Calculated properties

crystal & space group & system & method & remark & result \\
\hline
ordered Mg0.5Cd0.5Se0.75Te0.25 & C2 & antimony on the selenium site (Sb_{Se}) (site 2 of 2), sublattice concentration 1/12 & PBEsol+D3(BJ) & doubtful & net μ_spin per cell 0.328 μ_B; largest atomic spin magnetic moment 0.160 μ_B \\
Sc2ZnAl & P4/mmm & (110) surface, 9.3 Å film & DFT (r2SCAN) & - & surface energy per unit area 1.4 J m⁻² \\